Q: What does r2SCAN on HSE06 geometries give for a defect pair of a substitutional C impurity at the O site and a substitutional Ga impurity at the Al site in corundum (alumina) (Q = 0, S = 1, ~C1)?
A: The N↑ − N↓ summed over all Al atoms is 0.16 electrons, the N↑ − N↓ summed over all C atoms is 1.42 electrons, the N↑ − N↓ summed over all Ga atoms is 0.02 electrons and the N↑ − N↓ summed over all O atoms is 0.40 electrons.

Task: estimate the hybrid DFT (HSE06) result for a defect pair of a substitutional Mg impurity at the Al site and a substitutional Ti impurity at the Al site in w-aluminum nitride (charge state +1, total spin 1/2, point group approx. Cs).
Answer: N↑ − N↓ summed over all Al atoms -0.01 electrons, N↑ − N↓ summed over all Mg atoms 0.03 electrons, N↑ − N↓ summed over all N atoms 0.98 electrons and N↑ − N↓ summed over all Ti atoms 0.00 electrons